Simulation summary

DFT (r2SCAN) gives tetragonal Ti2Nb2Pt5 in I4mm, no. 107 an atomic volume of 16 Å³ per atom.